Calculated properties

Calculations on CCHCH2O on the (111) surface of platinum with rev-vdW-DF2 (remark: this method missed its lab check) yield a formation energy (against CH4(g), H2O(g) and H2(g)) of 3.77 eV.
With r2SCAN+rVV10//rev-vdW-DF2, we obtain for CH3CH2CH/TiN(100) with mixed N/Ti termination (remark: the same calculation in rev-vdW-DF2 missed its lab check) a formation energy (against CH4(g) and H2(g)) of 3.10 eV.
With r2SCAN, we obtain for the O2 interstitial in amorphous InGaZnO4 with a low mass density of 4.75 g cm⁻³ (site beside a cavity, triplet O2 when q = 0, no metal–O bond at either end, n-type limit with EF at the CBM, vs. O2 gas) (remark: a learned potential made the glass; not checked against measurements, and a related check on crystals missed; without dispersion; one site in one model; in a larger cell the conduction band may take its electrons) a formation energy (charge -2) of 0.16 eV.
Calculations on NH/Ti5Si3(0001) with mixed Si/Ti termination with rev-vdW-DF2 (remark: this method missed its lab check; the program warned about an electronic state) yield a formation energy (against NH3(g) and H2(g)) of -2.04 eV.
Calculations on CH3CCHC on the (111) surface of rhodium with rev-vdW-DF2 (remark: this method missed its lab check) yield a formation energy (against CH4(g) and H2(g)) of 3.55 eV.
With RPBE//rev-vdW-DF2, we obtain for Me-amd adsorbed on Al/Sc-terminated Al3Sc(111) (Me-amd: N,N'-dimethylacetamidinate) (remark: the same calculation in rev-vdW-DF2 missed its lab check) a formation energy (against CH4(g), NH3(g) and H2(g)) of 5.03 eV.
Calculations on interstitial O in a non-crystalline In-Ga-Zn mixed oxide (In:Ga:Zn = 3:1:2 by moles of metal) (at a site where it rests at charge 0 as a peroxide ion, with O bonded to Zn at 2.02 Å, and O bonded to Zn at 1.93 Å, Ga at 1.98 Å, In at 2.39 Å, Fermi level at the conduction band minimum, against ½O2) with HISS (remark: a learned potential made the glass; not checked against measurements, and a related check on crystals missed; a single hole may be bound too weakly; one site in one model) yield a formation energy (charge -1) of 0.34 eV.
With RPBE//rev-vdW-DF2, we obtain for CH3C adspecies on the Si-terminated (011) surface of IrSi (cell axes b < a < c) (remark: the same calculation in rev-vdW-DF2 missed its lab check) a formation energy (against CH4(g) and H2(g)) of 2.69 eV.
Calculations on SiH2F on the Mo/Si-terminated (110) surface of tetragonal MoSi2 with optB88-vdW//rev-vdW-DF2 (remark: the same calculation in rev-vdW-DF2 missed its lab check) yield a formation energy (against HF(g), SiH4(g) and H2(g)) of -2.22 eV.
With r2SCAN, we obtain for interstitial H atom in the vicinity of the a-HfO2/a-Al2O3 interface (1.9 Å from interface 2 in a-Al2O3, bonded to 1 O for q = +1 and to 2 Hf for q = -1, EF at the VBM of a-HfO2, relative to H2 molecules) (remark: one site in one model; not checked against measurements) a formation energy (charge +1) of -1.91 eV.
Calculations on AlF2 adsorbed on Mo(110) with r2SCAN+rVV10//rev-vdW-DF2 (remark: the same calculation in rev-vdW-DF2 missed its lab check) yield a formation energy (against Al(s), HF(g) and H2(g)) of -4.16 eV.
Calculations on Mo(NH)Cl4 adsorbed on Mo/N-terminated β-Mo2N(001) with RPBE//rev-vdW-DF2 (remark: the same calculation in rev-vdW-DF2 missed its lab check; some starts fell apart, so it may be short-lived) yield a formation energy (against Mo(s), HCl(g), NH3(g) and H2(g)) of -4.54 eV.
Calculations on interstitial O in a non-crystalline In-Ga-Zn mixed oxide (In:Ga:Zn = 1:3:6 by moles of metal) (at a site where it rests at charge 0 as a peroxide ion, with O bonded to Ga at 1.95 Å, Zn at 2.00 Å, Zn at 2.23 Å, and O bonded to In at 2.31 Å, In at 2.36 Å, Fermi level at the conduction band minimum, against ½O2) with r2SCAN (remark: a learned potential made the glass; not checked against measurements, and a related check on crystals missed; a single hole may be bound too weakly; one site in one model) yield a formation energy (charge -1) of 0.16 eV.
With optB88-vdW//rev-vdW-DF2, we obtain for C2 adsorbed on the Ru(0001) surface precovered with 7.9 × 10^14 O atoms/cm² (surface cell area 1.02 nm²) (remark: the same calculation in rev-vdW-DF2 missed its lab check on clean surfaces; the layer rearranges into a higher form than its reference, and a lower one may exist) a formation energy (against CH4(g) and H2(g)) of 4.31 eV and a change in adsorption energy from the clean surface (positive if weaker) of 1.27 eV.
Calculations on CCHC adsorbed on Ir(211) with RPBE//rev-vdW-DF2 (remark: the same calculation in rev-vdW-DF2 missed its lab check) yield a formation energy (against CH4(g) and H2(g)) of 4.29 eV.
With r2SCAN+rVV10//rev-vdW-DF2, we obtain for CH3C(CH2)NCCH3 on the Al-terminated (001) surface of θ-phase CuAl2 (remark: the same calculation in rev-vdW-DF2 missed its lab check) a formation energy (against CH4(g), NH3(g) and H2(g)) of 4.56 eV.
With optB88-vdW//rev-vdW-DF2, we obtain for Al(acac)I adsorbed on Al/Ni-terminated NiAl(110) (acac: acetylacetonate) (remark: the same calculation in rev-vdW-DF2 missed its lab check; some starts fell apart, so it may be short-lived) a formation energy (against Al(s), CH4(g), H2O(g), HI(g) and H2(g)) of 0.59 eV.
Calculations on CH2NH2/δ-Ni2Si(100) (Ni-terminated, axes b < a < c) with optB88-vdW//rev-vdW-DF2 (remark: the same calculation in rev-vdW-DF2 missed its lab check) yield a formation energy (against CH4(g), NH3(g) and H2(g)) of 0.44 eV.
With HISS, we obtain for Ga vacancy near the pseudomorphic Al0.5Ga0.5N/GaN(0001) interface (6.0 Å into the Al0.5Ga0.5N from interface 2, the N face, (000-1), of GaN against Al0.5Ga0.5N, at a site bonded to 4 N, Fermi level at the VBM of GaN, against α-Ga) (remark: one site in one model; a nearby site is lower; a lower state of another sort isn't counted; a hybrid's energy for a metal is a doubtful reference; not checked against measurements) a formation energy (charge -3) of 13.95 eV.
Calculations on interstitial H atom in the vicinity of the a-SiO2/a-InGaZnO4 interface (depth 0.3 Å from interface 2 into amorphous SiO2, bonded to 1 O (charge +1), to 1 In + 1 Zn (charge -1), EF at VBM(a-InGaZnO4), relative to gas-phase H2 molecules) with HSE06 (remark: one site in one model; the H stays a proton, with its electrons on the stack's own atoms; a charge may be bound only by the small cell; not checked against measurements) yield a formation energy (charge 0) of 0.39 eV.
Calculations on O interstitial in amorphous Ga-Zn-O (Ga:Zn = 1:1) (site of a peroxide dumbbell at defect charge 0, one O lying 1.91 Å from Ga and 2.00 Å from Zn, its partner 1.89 Å from Ga and 2.32 Å from Zn, Fermi level at EC, half of one O2 molecule as reference) with r2SCAN (remark: a learned potential made the glass; not checked against measurements, and a related check on crystals missed; one site in one model) yield a formation energy (charge 0) of 0.76 eV and a formation energy (charge -2) of -1.75 eV.
Calculations on interstitial H in amorphous In-Ga-Zn oxide (In:Ga:Zn = 1:1:2) (mean over sites, Fermi level at the conduction band minimum, against ½H2) with HISS (remark: a learned potential made the glass; not checked against measurements; some of its traps are shallow in r2SCAN, and may ionise in a larger cell) yield a formation energy (charge -1) of 0.35 eV.
Calculations on interstitial O in amorphous In-Ga-Zn oxide (In:Ga:Zn = 2:1:1) (mean over sites, Fermi level at the conduction band minimum, against ½O2) with DD-PBE0 (remark: a learned potential made the glass; not checked against measurements, and a related check on crystals missed) yield a formation energy (charge 0) of 0.90 eV and a formation energy (charge -2) of -1.58 eV.
With r2SCAN+rVV10//rev-vdW-DF2, we obtain for CH3C(N)N adsorbed on Cu(111) (remark: the same calculation in rev-vdW-DF2 missed its lab check) a formation energy (against CH4(g), NH3(g) and H2(g)) of 4.23 eV.
Calculations on one added water molecule (whole or as two hydroxyls) in amorphous In-Ga-Zn oxide (In:Ga:Zn = 5:1:6) (mean over sites beside voids, Fermi level at the conduction band minimum, against water vapour) with HSE06 (relaxed in HSE06) (remark: a learned potential made the glass; not checked against measurements, and a related check on crystals missed; without dispersion) yield a formation energy (charge 0, as two hydroxyls) of -0.87 eV and a formation energy (charge 0, as a whole molecule) of -0.36 eV.
With r2SCAN+rVV10//rev-vdW-DF2, we obtain for CCC on Si-terminated tetragonal WSi2(112) (remark: the same calculation in rev-vdW-DF2 missed its lab check; the surface itself rearranges) a formation energy (against CH4(g) and H2(g)) of 5.66 eV.
Calculations on RuCl2(CO)2 on Al-terminated RuAl(100) with RPBE//rev-vdW-DF2 (remark: the same calculation in rev-vdW-DF2 missed its lab check) yield a formation energy (against Ru(s), CH4(g), H2O(g), HCl(g) and H2(g)) of 0.83 eV.
Calculations on substitutional F at the O site in amorphous In2O3 (O site with O–In bonds of 2.04, 2.05 and 2.10 Å before defect formation, εF at the CBM, μ = ½E(F2) and ½E(O2)) with HISS (remark: a learned potential made the glass; not checked against measurements; one site in one model; may include the glass's own relaxation; the ion has left its site, so it's more like an interstitial near a neutral vacancy) yield a formation energy (charge -1) of -0.30 eV.
Calculations on near-interface oxygen vacancy in a-HfO2/a-InGaZnO4 (site with 2 Ga, 1 In and 1 Zn neighbors in amorphous InGaZnO4, 5.1 Å away from interface 1, electron chemical potential at the a-InGaZnO4 VBM, with respect to O2 molecules) with r2SCAN (remark: one site in one model; the defect moves or rebonds away from this site; not converged with the cell's size; a lower structure may be missing; not checked against measurements) yield a formation energy (charge +2) of -0.51 eV.
With optB88-vdW//rev-vdW-DF2, we obtain for Rh(CH3CH(CH2)CH3)F3 on Al/Rh-terminated RhAl(110) (remark: the same calculation in rev-vdW-DF2 missed its lab check) a formation energy (against Rh(s), CH4(g), HF(g) and H2(g)) of 0.40 eV.
Calculations on Mo(CH3C(CH2)(CH3)N)/Mo5Si3(110) (Si-terminated) with RPBE//rev-vdW-DF2 (remark: the same calculation in rev-vdW-DF2 missed its lab check) yield a formation energy (against Mo(s), CH4(g), NH3(g) and H2(g)) of 4.94 eV.
With HSE06, we obtain for oxygen vacancy in amorphous In–Ga–O (In:Ga = 2:1) (mean over 5 sites with 4 In around the O site, Fermi level at the conduction band minimum, against ½O2) (remark: a learned potential made the glass; not checked against measurements) a formation energy (charge +2) of 2.85 eV.